NbRh₄Ta₃ (I4/mmm) by HSE12s (remark: without LO-TO splitting) => highest zone-center phonon frequency 236 cm-1
Ba₃La (Cmmm), on the lattice of Ba3Sr by DFT (PBEsol) => lowest optical phonon at the zone centre (negative if imaginary) 13.90 cm⁻¹
HfSe₃ (P2₁/m), +0.75% shear strain between [100] and [010] by rVV10 => lowest optical phonon at the zone centre (negative if imaginary) 42.97 cm⁻¹
AuCuPd₄ (P4/mmm) by r2SCAN meta-GGA => resistivity times mean free path, ρλ (along c) 9.552 10⁻¹⁶ Ω m²